Simulation summary

| Crystal | Case | Method | Remark | Result |
|---|---|---|---|---|
| SiOCH, modeled as methylated amorphous SiO2 with 2.8 Si-CH3 and 1.4 OH per nm² | hexanethiol adsorbed, 1.45 nm² cell, gas at 10 Pa | transition-state theory on rev-vdW-DF2//r2SCAN+rVV10 | not checked against measurements; one patch of a glass that a learned potential made; the slab may have a lower form | log10 of the equilibrium fractional coverage by the intact molecule, ignoring reactions (250 °C) -6.6 |
| hydroxylated monoclinic ZrO2(-111), with 4.5 bridging OH per nm² | tetrakis(dimethylamido)hafnium adsorbed on a full inhibitor layer of trimethoxy(propyl)silane (bound by Si(nPr)(OMe)3 + H* → SiC5H13O2* + CH4O; 2.3 per nm²), less one molecule per cell,, 1.33 nm² cell, gas at 10 Pa | transition-state theory on r2SCAN+rVV10 | not checked against measurements; with estimated vibrations | log10 of the equilibrium fractional coverage by the intact molecule, ignoring reactions (250 °C) -0.1 |
| Cl-covered Si0.5Ge0.5(100)-(2×1) in which both atoms of every dimer carry one Cl each | methylsilane adsorbed, 1.22 nm² cell, gas at 10 Pa | transition-state theory on ωB97M-V//r2SCAN+rVV10 | not checked against measurements; one random arrangement of the alloy | log10 of the equilibrium fractional coverage by the intact molecule, ignoring reactions (250 °C) -8.8 |
| non-crystalline Al2O3 with 7.2 surface OH groups per square nanometer | (1,3-cyclohexadiene)(p-cymene)ruthenium adsorbed, 1.11 nm² cell, gas at 10 Pa | transition-state theory on optB88-vdW//r2SCAN+rVV10 | not checked against measurements; includes a surface proton's move; one patch of a glass that a learned potential made; the slab has a lower form | log10 of the equilibrium fractional coverage by the intact molecule, ignoring reactions (250 °C) -1.2 |
| amorphous Ta2O5 with 4.7 OH per nm² | HfI4 adsorbed, 1.27 nm² cell, gas at 10 Pa | transition-state theory on rev-vdW-DF2//r2SCAN+rVV10 | not checked against measurements; includes a surface proton's move; one patch of a glass that a learned potential made; the slab has a lower form | log10 of the equilibrium fractional coverage by the intact molecule, ignoring reactions (250 °C) 0.0 |
| bare TiN(100) | RuO4 adsorbed on a full inhibitor layer of pyridine (bound by pyridine → C5H4N* + ½ H2; 4.5 per nm²), less one molecule per cell,, 1.78 nm² cell, gas at 10 Pa | transition-state theory on r2SCAN+rVV10 | not checked against measurements; its electronic state is in doubt; with estimated vibrations | log10 of the equilibrium fractional coverage by the intact molecule, ignoring reactions (250 °C) 0.0 |
| clean (111) facet of Cu | (cyclopentadienyl)tris(dimethylamido)hafnium adsorbed on a full inhibitor layer of 1,2,4-triazole (bound by triazole → C2H2N3* + ½ H2; 5.4 per nm²), 1.48 nm² cell, gas at 10 Pa | transition-state theory on r2SCAN+rVV10 | not checked against measurements; with estimated vibrations | log10 of the equilibrium fractional coverage by the intact molecule, ignoring reactions (250 °C) -2.2 |
| clean (0001) facet of Ru | bis(cyclopentadienyl)ruthenium adsorbed on a full inhibitor layer of butanal (bound by butanal → C4H7O* + ½ H2; 3.8 per nm²), 1.57 nm² cell, gas at 10 Pa | transition-state theory on rev-vdW-DF2//r2SCAN+rVV10 | not checked against measurements; with estimated vibrations | log10 of the equilibrium fractional coverage by the intact molecule, ignoring reactions (250 °C) -7.3 |
| clean (110) facet of W | tetrakis(dimethylamido)hafnium adsorbed on a full inhibitor layer of 1,3-diisopropylimidazol-2-ylidene (bound by IiPr → C9H15N2* + ½ H2; 1.3 per nm²), 1.48 nm² cell, gas at 10 Pa | transition-state theory on optB88-vdW//r2SCAN+rVV10 | not checked against measurements; the reference layer relaxed to a lower form; with estimated vibrations | log10 of the equilibrium fractional coverage by the intact molecule, ignoring reactions (250 °C) -4.1 |
| clean (0001) facet of Co | MoCl5 adsorbed on a full inhibitor layer of acetylacetone (enol) (bound by Hacac → C5H7O2* + ½ H2; 2.7 per nm²), 1.47 nm² cell, gas at 10 Pa | transition-state theory on r2SCAN+rVV10 | not checked against measurements; each molecule is taken to wait as the bound ion; the adsorbed precursor is ionized, so this holds only at about one per cell; the inhibitors move aside, over an unknown barrier; with estimated vibrations | log10 of the equilibrium fractional coverage by the intact molecule, ignoring reactions (400 °C) 0.0 |
| amorphous HfO2 with 6.7 OH per nm² | tetrakis(dimethylamido)hafnium adsorbed on a full inhibitor layer of bis(dimethylamino)dimethylsilane (bound by SiMe2(NMe2)2 + H* → SiC4H12N* + C2H7N; 1.7 per nm²), less one molecule per cell,, 1.19 nm² cell, gas at 10 Pa | transition-state theory on HSE06-D3(BJ)//r2SCAN+rVV10 | not checked against measurements; one patch of a glass that a learned potential made; with estimated vibrations | log10 of the equilibrium fractional coverage by the intact molecule, ignoring reactions (250 °C) -0.1 |
| AlN(0001), with NH2 on three in four of the top Al atoms and NH3 on the rest | bis(acetylacetonato)dioxomolybdenum adsorbed, 1.00 nm² cell, gas at 10 Pa | transition-state theory on ωB97M-V//r2SCAN+rVV10 | not checked against measurements; crowded by its periodic images; the polar slab has an unscreened field | log10 of the equilibrium fractional coverage by the intact molecule, ignoring reactions (250 °C) -5.2 |
| non-crystalline TiO2 with 4.1 surface OH groups per square nanometer | MoO2Br2 adsorbed, 1.46 nm² cell, gas at 10 Pa | transition-state theory on optB88-vdW//r2SCAN+rVV10 | not checked against measurements; one patch of a glass that a learned potential made | log10 of the equilibrium fractional coverage by the intact molecule, ignoring reactions (250 °C) -3.9 |
| Cu2O(100) with 5.6 bridging OH per nm² (a model of copper's native oxide) | bis(ethylcyclopentadienyl)ruthenium adsorbed, 1.43 nm² cell, gas at 10 Pa | transition-state theory on r2SCAN+rVV10 | not checked against measurements | log10 of the equilibrium fractional coverage by the intact molecule, ignoring reactions (250 °C) -3.8 |
| amorphous WO3 with 4.1 OH per nm² (a model of tungsten's native oxide) | MoO2Cl2 adsorbed on a full inhibitor layer of acetic acid (bound by AcOH + OH* → C2H3O2* + H2O; 3.4 per nm²), less one molecule per cell,, 1.46 nm² cell, gas at 10 Pa | transition-state theory on optB88-vdW//r2SCAN+rVV10 | not checked against measurements; one patch of a glass that a learned potential made; with estimated vibrations | log10 of the equilibrium fractional coverage by the intact molecule, ignoring reactions (400 °C) -7.3 |
| clean TiSi2(001) with the C54 structure | MoCl5 adsorbed on a full inhibitor layer of butanethiol (bound by BuSH → C4H9S* + H*; 5.1 per nm²), 1.57 nm² cell, gas at 10 Pa | transition-state theory on r2SCAN+rVV10 | not checked against measurements; each molecule is taken to wait as the bound ion; the adsorbed precursor is ionized, so this holds only at about one per cell; the slab has a lower form; with estimated vibrations | log10 of the equilibrium fractional coverage by the intact molecule, ignoring reactions (400 °C) -1.7 |